Calculations on a neutral calcium vacancy (V(Ca)) in cubic Ca3Ni4Si4 (I-43m) (33-site supercell) with PBEsol yield a density of states within about 0.4 eV of the Fermi level of 0.530 states/eV per atom.

With HSE06, we obtain for a carbon substitutional on boron (C(B)) (next to 2 B) in orthorhombic W3RhB3 (Cmcm) (on 1 of 18 sublattice sites) a density of states within about 0.4 eV of the Fermi level of 0.302 states/eV per atom.

Calculations on TiNbSi4 (C2/m) with PBEsol yield a density of states within about 0.4 eV of the Fermi level of 0.413 states/eV per atom, a shear modulus (Hill average) of 98.91 GPa, a Young's modulus (Hill average) of 244.2 GPa, a Poisson's ratio (Hill average) of 0.234, a longitudinal speed of sound in a polycrystal of 7.630 km/s and a transverse speed of sound in a polycrystal of 4.494 km/s.

Calculations on orthorhombic LaCoAl (Pbcm) with vdW-DF3-opt1 yield a density of states within about 0.4 eV of the Fermi level of 0.778 states/eV per atom.

With r2SCAN, we obtain for neutral ruthenium on the magnesium site (Ru(Mg)) in cubic MgTaRuCo (F-43m) (32-site supercell) a density of states within about 0.4 eV of the Fermi level of 0.368 states/eV per atom, a spin polarisation near the Fermi level of 13.25 %, a net spin moment of the cell of 3.862 μB and a largest spin moment on one atom of 1.075 μB.

Calculations on Ba4PdRh7Cd4 (Cm) with HSE06 yield a density of states within about 0.4 eV of the Fermi level of 0.460 states/eV per atom.

With r2SCAN, we obtain for a neutral Ni vacancy (4-fold site) in Ca2Ni3CuGa4 (P-4m2) (30-atom cell) a density of states within about 0.4 eV of the Fermi level of 0.518 states/eV per atom.

With HSE06, we obtain for a neutral O interstitial in Hf5Ti5Ge6 (Amm2) (32-atom cell) a density of states within about 0.4 eV of the Fermi level of 0.378 states/eV per atom.